First-principles data

| crystal | theory | breaking Ru-H bond distance at the TS [Å] | rigid-slab imaginary frequency at the first-order saddle point, given as a positive number [cm-1] | net Bader charge on the adsorbate in the activated complex [e] | ZPE(TS) − ZPE(reactant state) [eV] |
|---|---|---|---|---|---|
| RuH(PF$_3$)* → Ru(PF$_3$)* + H* on the Al-terminated RuAl(100) surface | rev-vdW-DF2 | 2.35 | 88 | -2.24 | -0.04 |